monoclinic Tl3CdPu2S6 (C2/m, no. 12) was studied in r2SCAN+rVV10, where its number of electrons in occupied 6s states per Tl atom equals 1.9, its normalized first moment of the occupied Tl 6s projected density of states about the VBM equals -4.70 eV, its number of electrons in occupied 6p states per Tl atom equals 0.9, its number of electrons in occupied 4d states per Cd atom equals 10, its normalized first moment of the occupied Cd 4d projected density of states about the VBM equals -8.62 eV and its number of electrons in occupied 6d states per Pu atom equals 2.2.
tetragonal Pt3Ag2 (I4/mmm, no. 139) was studied in r2SCAN, where its number of electrons in occupied 5d states per Pt atom equals 9.0, its normalized first moment of the occupied Pt 5d projected density of states about EF equals -3.11 eV, its number of electrons in occupied 4d states per Ag atom equals 9.8 and its normalized first moment of the occupied Ag 4d projected density of states about EF equals -4.56 eV.
Within r2SCAN, orthorhombic Ir5In3 (Cmmm, no. 65) is found to have a minimum iridium–indium bond distance d_min of 2.73 Å and a nearest-neighbour Ir–Ir distance of 2.80 Å.
Within r2SCAN, rhombohedral Sc2ZrZn9 (R-3m, no. 166) is found to have a Sc-site Vzz of 0.30 ×10²¹ V/m², a ηQ(Sc) of 0.05, an abs(CQ) for Sc of 1.59 MHz, a highest nuclear quadrupole resonance frequency of scandium of 0.340 MHz, a Zr-site Vzz of -1.00 ×10²¹ V/m² and a ηQ(Zr) of 0.58.
orthorhombic La2AgBiS5 (Pnma, no. 62) was studied in r2SCAN, where its number of electrons in occupied 4d states per Ag atom equals 9.8, its normalized first moment of the occupied Ag 4d projected density of states about the VBM equals -3.51 eV, its number of electrons in occupied 5d states per La atom equals 1.7, its number of electrons in occupied 4f states per La atom equals 0.2, its normalized first moment of the occupied La 4f projected density of states about the VBM equals -1.81 eV and its number of electrons in occupied 6s states per Bi atom equals 2.0.
orthorhombic CH4FrN3 (Pnma, no. 62) was studied in r2SCAN+rVV10, where its ΔE(VB1–VB2) equals 0.00 eV.
orthorhombic CuS (Cmcm, no. 63) was studied in r2SCAN, where its average Bader volume per Cu atom equals 13.2 Å^3 and its average Bader volume per S atom equals 20.3 Å^3.
Within r2SCAN, orthorhombic La6RuAu5 (Immm, no. 71) is found to have an average Bader volume per La atom of 22.3 Å^3, an average Bader volume per Ru atom of 28.3 Å^3 and an average Bader volume per Au atom of 29.8 Å^3.